Simulation summary

At the DD-r²SCAN level, the point defect V_Si in zircon-type hafnium orthosilicate (net spin 1 μB at charge -3 and 0 μB at charge -4, in a metastable form at charge -3) (remark: one charge is never the lowest (negative U); an unsure charge correction) shows a (3−/4−) level relative to the valence band maximum of 3.25 eV and a (3−/4−) level's depth below the conduction band minimum of 5.33 eV.
At the PBEsol on HSE06 geometries level, the Mg_Ga-V_Ga associate in α-gallium(III) nitride (charge -1, spin 3/2, about C1 symmetry, nucleus: N with 2 Ga at 1.89 Å and 1 Mg at 2.01 Å, with the most spin) shows a ¹⁴N isotropic hyperfine coupling constant of 8.45 MHz, a nitrogen-14 anisotropic hyperfine parameter (A∥ − a)/2 of 10.5 MHz, a ¹⁴N NQCC of 3.78 MHz and a Voronoi atomic spin population ρ of 0.742 electrons.
At the r²SCAN with HSE06 band edges level, the point defect Nb_Ga in rhombohedral ZnInGaO4 (indium gallium zinc oxide) [R3m, no. 160] (with the pure elements as reservoirs) (remark: not checked against measurements) shows a defect formation energy at mid-gap of -3.26 eV and a q minimizing the formation energy E_f(q) at E_F = E_g/2 above the VBM of 2 e.
According to B2GP-PLYP-D3(BJ)//ωB97X-D3(BJ), the gas-phase dissociation AlH(SiMe3) → Al(SiMe3) + H (remark: not checked against measurements) has a ΔE_diss(0 K) of 2.28 eV.
At the DD-PBE0 on HSE06 geometries level, the point defect Rh_Si in diamond cubic silicon [Fd-3m, no. 227] (charge 0, spin 1/2, about C3v symmetry, nucleus: Si with 1 Rh at 2.34 Å and 3 Si at 2.34 Å, with the most spin) (remark: sensitive to the k-mesh) shows a Voronoi atomic spin population ρ of 0.216 electrons.
At the RPBE at r²SCAN's lattice level, the point defect C_i in 4H-silicon carbide [P63mc, no. 186] (4H polytype, charge -1, Cs symmetry, local vibrational mode: the 2nd highest of 4) shows a mode frequency (harmonic) of 1025 1/cm.
At the RPBE level, Mn at the Σ27 (115)[1-10] symmetric tilt grain boundary in fcc Cu (one solute atom per 1.00 nm²) (remark: only its sign in r2SCAN was checked against measurements) shows a Rice-Wang embrittlement energy per solute atom, signed negative for embrittlers and positive for cohesion enhancers, solute at its lowest-energy site on either fracture surface of 0.18 eV.
According to HSE06, C on Si's site with added H near the interface of HfO2/SiO2 on Si0.75Ge0.25(001) strained to Si (3.1 Å into the Si0.75Ge0.25 from interface 1, the upper (001) face of Si0.75Ge0.25 against SiO2) (remark: one site in one model; not checked against measurements) has a binding energy (positive if bound) relative to interstitial H 6.6 Å into the Si0.75Ge0.25 (Fermi level at the VBM of Si0.75Ge0.25) of 0.90 eV, a binding energy (positive if bound) relative to interstitial H 6.6 Å into the Si0.75Ge0.25 (Fermi level at mid-gap of Si0.75Ge0.25) of 1.36 eV and a binding energy (positive if bound) relative to interstitial H 6.6 Å into the Si0.75Ge0.25 (Fermi level at the CBM of Si0.75Ge0.25) of 1.21 eV.
At the r²SCAN ΔSCF level, the Ge_Zr-O_i associate in monoclinic zirconium dioxide (charge 0, on the O site with 4 Zr at 2.15 to 2.27 Å, atom: Ge with 5 O at 1.82 to 1.93 Å, part of the defect) (remark: such values missed their lab check) shows a Ge 2p core-level shift with respect to Ge_Zr in the 0 charge state of 0.02 eV, a Ge 2p BE shift due to initial-state effects, relative to the Ge-on-Zr defect at q = 0 of 0.02 eV and a final-state contribution to the Ge 2p core-level shift relative to Ge on the Zr site in charge state 0 of 0.00 eV.
According to RPBE + harmonic transition-state theory on rescaled rev-vdW-DF2 geometries and vibrations, N migration at Ru(0001) (toward the bulk) (the most weakly bound atom of an adsorbed layer of 5.2 N atoms/nm² (3 per cell), with the others left on the surface, from its most stable site up to 2.15 Å deep to that 2.15 to 4.3 Å deep) (remark: not checked against measurements) has a log₁₀(k/s⁻¹) at 200 °C of -3.9, a log₁₀(k/s⁻¹) at 300 °C of -1.0 and a log₁₀(k/s⁻¹) at 400 °C of 1.1.
At the RPBE//r²SCAN+rVV10 level, the reaction PhSH → S* + C6H5* + H* (in which further bonds part too; PhSH = benzenethiol) on clean Mo(110) (1.12 nm² cell) (remark: r2SCAN+rVV10 missed its lab check on barriers) shows a transition-state energy relative to the adsorbed state of 0.44 eV and a transition-state energy relative to the separated reactants of -0.97 eV.
According to HSE06, Al on La's site in hexagonal La2O3 [P-3m1] (net spin 0 μB at charge 0 and 1 μB at charge -1) (remark: depends on the cell's size) has a total mass-weighted distortion ΔQ (0/-1) of 3.02 amu^½ Å and a maximum atomic displacement between charge states 0 and -1 of 0.15 Å.